PBEsol+SOC gives Ru3As (Pm-3n) (constrained to the Fe3As lattice) a density of states within about 0.2 eV of the Fermi level of 1.140 states/eV per atom.

HSE06 predicts that Sr5Pd (P4/mmm) has a volume of 45.2 Å³/atom.